Calculated properties

DFT (PBEsol) predicts that Co₃Cu₂Ni₃ [Pmn2₁, #31] has a mean atomic volume of 10.6 Å^3/atom.
r2SCAN+rVV10 gives CMoW [Pca2₁, #29] (+1.6% uniaxial strain along [001]) a mean atomic volume of 12.4 Å^3/atom.